Calculated properties

Q: What does r2SCAN on r2SCAN+rVV10 geometries give for one H2 molecule in vitreous GeSe (at the minimum-energy site of one simulation cell, centre 2.91 Å from the closest atom of the guest-free glass, closest contact H···Se = 2.75 Å) (remark: not checked against measurements; a learned potential made the glass)?
A: The energy of solution from the gas phase (negative if energetically favourable) is 0.09 eV.

Task: estimate the HSE result for rhenium replacing gallium (Re_{Ga}) in CuAu-ordered Ga0.5Al0.5As (space group P-4m2, No. 115) (ordered structure, atoms exchanged with the bulk elements) (remark: a hybrid suits this metal reservoir poorly; not checked against measurements).
Answer: ΔHf (EF = E_VBM + Eg/2) 3.47 eV, q minimizing the formation energy E_f(q) at EF = Eg/2 above the VBM 0.00 e, defect formation energy at the valence band maximum (q = +2) 2.87 eV, defect formation energy at the valence band maximum (q = +1) 2.91 eV, defect formation energy at the valence band maximum (q = 0) 3.47 eV and defect formation energy at the valence band maximum (q = -1) 5.23 eV

Task: estimate the r2SCAN molecular dynamics result for one impact of a neutral 25 eV Xe atom on bare Cu(111) surface (incidence: normal, aim offset: 0.1 Å from the highest Cu, impact parameters: 0.10 Å (Cu, top) and 1.36 Å (Cu, 2.1 Å below top), slab: 0 K) (remark: one trajectory, not a mean).
Answer: max. Xe depth relative to the highest host atom (positive below, negative above) -0.64 Å, distance of closest approach between the projectile and any Cu atom 1.72 Å and peak recoil kinetic energy of any single Cu atom in the slab 14.18 eV

Q: What does HSE give for an indium-on-phosphorus antisite (In_{P}) in InP (total spin moment of 2 μB in the +2 charge state and 3 μB in the +1 charge state) (remark: the spin is unsure; such barriers missed their lab check, and real ones can be far lower)?
A: The Marcus barrier height for electron trapping at the defect with charge +2 is 0.41 eV, the classical hole-capture energy barrier from the crossing of the configuration-coordinate curves, initial charge +1 is 0.00 eV and the non-radiative hole-capture barrier by Marcus theory, starting from charge state +1 is 0.02 eV.

Task: estimate the r2SCAN+rVV10 result for the reaction Si-C + HBr → Si-Br + H-C of one molecule with one Si-C bond in amorphous Si-O-C network in which 9% of the atoms are C and none are H (model stoichiometry Si42C10O64) (at one 1.97 Å bond picked for a low transition state, with the attacked Si bonded to 2 O and 2 C, and the leaving C to 4 Si at angles of 84°, 104° and 129° to the bond, in the product) (remark: the glass is a bond-switching model).
Answer: d(Si–C) between the attacked and leaving atoms 3.10 Å, d(Si–Br) between the attacked atom and the Br from the molecule 2.35 Å, d(Br_molecule–H_transferred) 2.19 Å and distance between the leaving-group carbon and the transferring hydrogen 1.10 Å

Q: What does rev-vdW-DF2//r2SCAN+rVV10 give for the etch step COF2(g) → COF (on 1 Al and 1 O) + F (on 1 Al), with the surface's O-Al parted (COF2 breaking its C-F bond) on amorphous Al2O3 with no adsorbates or capping groups (A_cell = 1.11 nm²) (remark: not checked against measurements; one patch of a glass that a learned potential made; the path starts from an adduct; the saddle covers only a later part of the step; the saddle covers only part of the step)?
A: The Ea,rev is 0.08 eV.

Task: estimate the GGA-PBEsol result for Pd3 adsorbed on clean wurtzite ZnO(10-10) (adsorption only, no surface reaction) (remark: the same calculation in r2SCAN+rVV10 missed its lab check).
Answer: energy of the heaped or upright form relative to the flat-lying form 1.07 eV

Task: estimate the optB88-vdW//rev-vdW-DF2 result for the reaction HfCp2(NH)Cl* → Hf(HCl)Cp2N* on Hf/N-terminated HfN(100) (remark: the same calculation in rev-vdW-DF2 missed its lab check; the barrier may be far too high, as the path may not begin at the reactant's lowest pose; the path's real top is probably higher; probably too high; only an estimate, as no saddle converged; a reactant or product has no intact minimum).
Answer: activation barrier relative to the adsorbed reactant 3.78 eV

Q: What does r²SCAN give for an O atom (bonded to 3 Ga; 3.67 Å from the defect) at an O vacancy (charge 0; the missing O was bonded to 3 Ga; nearest metals Ga at 1.5 Å, Ga at 1.6 Å, Ga at 2.8 Å, Ga at 3.1 Å and Ga at 3.7 Å) in amorphous Ga-Zn mixed oxide with a molar Ga-to-Zn ratio of 5:1 (remark: not checked against measurements; a learned potential made the glass; with the core hole its sign may differ)?
A: The initial-state O 1s core-level shift (CLS) from the mean O binding energy in the defect-free film is -0.21 eV and the defect-induced initial-state shift in the O 1s binding energy of the same atom is -0.09 eV.

Task: estimate the r2SCAN with half a core hole result for an O atom (neighbours Zn at 1.95 Å (which has 4 O), Ga at 2.15 Å (5 O), In at 2.18 Å (6 O), In at 2.24 Å (6 O); 3.5 Å from the defect) at an O vacancy (charge 0; the missing O was bonded to 2 Ga and 1 Zn; nearest metals Ga at 1.3 Å, Zn at 1.9 Å, Ga at 2.7 Å, Zn at 2.8 Å and In at 3.4 Å) in a-In–Ga–Zn–O with cation ratio In:Ga:Zn = 2:1:2 (broadening of 1 eV, energy axis shifted so the ZnO peak matches experiment) (remark: such values missed their lab check; a learned potential made the glass; includes a lasting rearrangement of the glass).
Answer: O K-edge XANES onset energy at σ = 0.25 Mb 531.62 eV, centroid energy of the O K-edge absorption spectrum between 528 and 548 eV 538.34 eV, location of the 1st of 3 maxima in the O K-edge absorption cross-section 534.1 eV, absorption peak position E_peak at the O K edge (peak 2 of 3) 538.3 eV and energy of the 3rd of 3 absorption maxima at the oxygen K edge 540.8 eV

Task: estimate the r²SCAN result for a Si dangling bond (backed by three O) near the interface of nitrided SiO2 on Si0.75Ge0.25(110) strained to Si (6.1 Å into the amorphous SiO2 from interface 1, total charge 0, reaction: Si• + HF → Si-F + H) (remark: one path at one site in one model; the released atom ends up bonded, not free; the reactants have a lower arrangement; not checked against measurements).
Answer: relative energy of the initial state (zero: separated neutral dangling bond and HF gas molecule) -0.30 eV

Q: What does GGA-PBEsol give for the band of the Al-Cl stretch of Cl bonded to Al (one mode per cell) at the reacting site after the step MoCl5 → MoCl4* + Cl* on bare Al(111) (1.1 nm² cell) (remark: not checked against measurements; the product may have lower forms)?
A: The infrared intensity I⊥ (per cell, field perpendicular to the surface plane) is 10 km/mol.

Q: What does GGA-PBEsol give for the band of the O-H stretch of hydrogen-bonded OH2 bonded to Mg (one mode per cell) at the reacting site before the step Mg-O-H* + HfCl4 → Mg-O-HfCl3* + HCl (earlier: MgCp2 binds at O-H and loses Cp as CpH, then H2O replaces the grafted group's Cp with OH, releasing CpH) on Q³ α-cristobalite SiO2(101) surface (4.9 SiOH nm⁻²) (1.6 nm² per periodic cell) (remark: such values missed their lab check in r2SCAN+rVV10; other bonds also changed, which the equation doesn't show)?
A: The harmonic wavenumber is 2953 cm^-1.

Q: What does RPBE at r2SCAN's lattice give for interstitial P in zinc-blende GaP (space group F-43m) (charge 0, Cs symmetry)?
A: The phosphorus–phosphorus bond distance in the defect centre (cell of 64 sites, Brillouin zone sampled at one point) is 2.145 Å.

Task: estimate the r²SCAN result for Mo on Al's site in wurtzite AlN (space group P63mc) (net spin 4 μB at charge -1 and 5 μB at charge -2) (remark: such values missed their lab check).
Answer: emission bandwidth at 0 K for hole capture by a center of charge -2 0.46 eV

Task: estimate the HSE06 on r2SCAN geometries result for an O atom (bonded to 2 In and 1 Zn at 1.92 to 2.06 Å) in amorphous In-Zn mixed oxide with a molar In-to-Zn ratio of 2:1 (defect-free quenched configuration #4) (remark: such values missed their lab check; a learned potential made the glass).
Answer: ¹⁷O C_Q 4.85 MHz

Q: What does PBEsol on r2SCAN geometries give for the recoil ejection of F from the surface of reconstructed variant of F-bearing amorphous HfO2 (momentum imparted along the outward normal to F lying 1.66 Å below the uppermost atom and held to the surface by 2 F-Hf bonds, 1.19 nm² surface cell at 0 K) (remark: not checked against measurements; a learned potential made the glass)?
A: The vertical dissociation energy for removing a neutral fluorine atom at fixed geometry is 7.79 eV.

Q: What does HSE06-D3(BJ)//r2SCAN+rVV10 give for the reaction AsH3(g) → AsH2* + H* (dissociative adsorption; AsH2 goes to the In atom and H to the As atom) at a threefold atom at the trench's edge and the dimer atom that it bears (bare In and bare As) on clean InAs(001)-(2×4)β2 (in-plane supercell area 2.96 nm²) (remark: r2SCAN+rVV10 missed its lab check on barriers)?
A: The activation barrier relative to the adsorbed state is 1.09 eV, the apparent activation energy (TS relative to the separated reactants) is 0.35 eV and the Ea,rev is 1.40 eV.

Task: estimate the PBE0-D3(BJ) on r2SCAN+rVV10 geometries result for the reaction In-O + NH3 → In-NH2 + H-O of one molecule with one In-O bond in amorphous In2O3 (at one 2.15 Å bond picked as typical, with the attacked In bonded to 5 O, and the leaving O to 4 In at angles of 99°, 102° and 107° to the bond) (remark: barely checked against measurements; a learned potential made the glass; other bonds change too; probably about 0.2 eV too low, to judge by coupled cluster on molecules; the search is unsure in glasses with a metal; includes the molecule's move from another atom, where it may react more easily; next to no barrier is left with zero-point energy; the attacked bond doesn't fully break).
Answer: barrier height from the molecule's lowest-energy configuration adjacent to the bond 0.00 eV

Task: estimate the HSE06 on r2SCAN geometries result for a Ga atom (neighbours O at 1.81, 1.88 and 1.93 Å; nearest metal Ga at 2.79 Å; 1.62 Å from the defect) with the most spin in its sphere at an O vacancy with one H 3.0 Å away (charge 0; as H on metal; the missing O was bonded to 3 Ga; the metals nearest to the vacant site are Ga at 1.6 Å, Ga at 1.8 Å, Ga at 2.2 Å, Ga at 3.5 Å and Ga at 3.5 Å) in amorphous In-Ga mixed oxide with a molar In-to-Ga ratio of 1:5 (remark: not checked against measurements; a learned potential made the glass; this method's Ga and In couplings were 30 to 70% too small in two measured radicals; the isotropic part lacks core polarization; this form is never the stable one in HSE06).
Answer: ⁶⁹Ga Fermi-contact hyperfine constant 2078 MHz, smallest-magnitude principal component of the ⁶⁹Ga HFC tensor 2005 MHz, intermediate-magnitude principal value of the ⁶⁹Ga hyperfine tensor 2008 MHz and largest-magnitude principal value of the ⁶⁹Ga hyperfine tensor 2222 MHz

Task: estimate the r2SCAN on r2SCAN+rVV10 geometries result for the reaction Zn-O + HF → Zn-F + H-O of one molecule with one Zn-O bond in amorphous Zn2SiO4 (lowest found in a search over such bonds) (remark: the same calculation in r2SCAN+rVV10 missed its lab check on reaction energies; a learned potential made the glass; the search is unsure in glasses with a metal; the attacked bond doesn't fully break).
Answer: energy of the product minus that of the free molecule plus the empty glass -1.58 eV

Task: estimate the HISS result for interstitial H near the interface of amorphous Al2O3 on bixbyite In2O3(001) (2.6 Å into the bixbyite In2O3 from interface 2, bonded to 1 O at charge +1, bonded to 1 Al + 1 In at charge -1) (remark: one site in one model; one charge is only metastable; not converged with the cell's size; its depth differs with its charge; the same calculation in HSE06 missed its lab check).
Answer: position of the +1/-1 defect level above the bixbyite In2O3 valence band maximum 4.00 eV

Task: estimate the r2SCAN+rVV10 result for Ca-substituted Zn0.67Mg0.33O in the rocksalt structure (Ca cation-site fraction 8.33%) (stress-free, Zn28Mg16Ca4O48 SQS supercell, one configuration).
Answer: average QTAIM atomic charge of Zn 1.31 e, average QTAIM atomic charge of Mg 1.75 e, average QTAIM atomic charge of Ca 1.50 e and average QTAIM atomic charge of O -1.47 e

Task: estimate the r2SCAN+rVV10 result for an O vacancy near the interface of SiO2 on the polar faces of Al0.25Ga0.75N (3.0 Å into the amorphous SiO2 from interface 1, the metal face, (0001), of Al0.25Ga0.75N against SiO2, total charge 0, reaction: Si-Si + a free H atom → Si• + H-Si, or a bridge of H) (remark: one path at one site in one model; not checked against measurements).
Answer: E_initial (ref. neutral site + isolated H atom) -0.15 eV, energy of the transition state relative to the neutral site alone and a free H atom 0.02 eV and EFS relative to neutral site + free H atom -0.81 eV

Task: estimate the r²SCAN result for a Ga atom (bonded to 4 O; 3.97 Å from the defect) at interstitial H (charge +1; as a hydroxyl; nearest metals In at 2.5 Å, In at 2.6 Å, Ga at 2.9 Å, In at 3.2 Å and In at 3.5 Å) in underdense amorphous InGaZnO4 of density 5.53 g/cm³ (remark: not checked against measurements; a learned potential made the glass; without the cell's charged background, about 0.2 eV higher per unit of positive charge; with the core hole its sign may differ).
Answer: initial-state Ga 1s core-level shift (CLS) from the mean Ga binding energy in the defect-free film 0.42 eV and defect-induced initial-state shift in the Ga 1s binding energy of the same atom -0.03 eV

Task: estimate the r²SCAN result for an O vacancy with added 2 H near the interface of Al-doped HfO2/SiO2 on Si(001) (0.5 Å into the amorphous SiO2 from interface 2, the first interface of SiO2 with HfO2) (remark: one site in one model; includes a wider rearrangement of the stack; not checked against measurements).
Answer: binding energy (positive if bound) relative to 2 separate atoms of interstitial H 2.4 Å into the amorphous SiO2 (Fermi level at mid-gap of Si) -0.76 eV and binding energy (positive if bound) relative to 2 separate atoms of interstitial H 2.4 Å into the amorphous SiO2 (Fermi level at the CBM of Si) -1.52 eV

Task: estimate the RPBE on rescaled rev-vdW-DF2 geometries result for S in a subsurface interstitial site below the Al-terminated (110) face of TiAl in the γ phase (indices of the four-atom cell, 1.5 S atoms/nm², most stable site up to 2.15 Å deep) (remark: the same calculation in rev-vdW-DF2 missed its lab check on pure metals; metastable, as a structure with a displaced host atom lies lower).
Answer: reaction energy for H2S(g) → S(absorbed) + H2(g) (negative if exothermic) 0.52 eV and energy with respect to surface-adsorbed S 2.32 eV

Q: What does HSE06-D3(BJ)//r2SCAN+rVV10 give for the etch step (*Ge)2GeF2 + F2(g) → (*Ge)GeF3 + *GeF (F2 breaking the Ge-Ge back bond; once the site has reacted with 1 HF) on Ge(111) with a single hydrogen atom chemisorbed on each first-layer germanium atom (A_cell = 1.25 nm²) (remark: not checked against measurements)?
A: The energy of reaction from isolated reactants to product at the most favorable site sampled is -5.76 eV.

Task: estimate the ωB97M-V//ωB97X-D3(BJ) result for gaseous TeCl(NEt2) (name: chloro(diethylamido)tellurium) (remark: not checked against measurements).
Answer: vertical ionisation energy (VIE) 8.15 eV, vertical electron affinity EA_v 0.18 eV and EA_adiab 1.49 eV

Task: estimate the r2SCAN+rVV10 result for an N atom (bonded to 2 C and Si, and to Si of the surface) of intact adsorbed SiH3(NMe2) on clean Si-Co-Si trilayer-terminated CoSi2(111) (coverage 0.91 × 10¹⁴ cm⁻²) (remark: at best metastable, as a reacted form is lower).
Answer: d_min(N–C) 1.49 Å, maximum N–C bond length 1.50 Å, N–Si bond length 1.82 Å, N–Si bond length to the surface 2.01 Å and height above the topmost non-hydrogen atom of the adsorbate-free surface 2.1 Å

Task: estimate the PBEsol on r2SCAN geometries result for vacancy-mediated manganese diffusion in Al3Ru2 (space group I4/mmm, No. 139) (substitutional on the Ru site, paired with a Ru vacancy, chemical potentials limited by the elemental phases or spontaneous vacancy formation, competing compounds neglected) (remark: the same calculation in r2SCAN missed its lab check; an upper bound; diffusion in real samples may be far faster).
Answer: activation energy of diffusion with equilibrium vacancies, Ru-rich 5.61 eV and activation energy of diffusion with equilibrium vacancies, Al-rich 3.94 eV

Q: What does r2SCAN on HSE06 geometries give for sulfur replacing oxygen (S_{O}) in ordered Hf0.5Zr0.5O2 (space group Pc, No. 7) (polar orthorhombic phase, Hf and Zr in alternate (001) planes, charge -1, spin 1/2, on the O site with 1 Hf and 2 Zr at a mean 2.11 Å, about C1 symmetry, nucleus: O with 2 Zr at 2.13 to 2.14 Å and 2 Hf at 2.15 to 2.20 Å, 2.13 Å from the atom with the most spin) (remark: in a test radical the isotropic part was over 25% off the all-electron value)?
A: The ¹⁷O A_iso is -2.99 MHz and the electron–nuclear dipolar coupling constant T for ¹⁷O (A∥ = A_iso + 2T) is -5.44 MHz.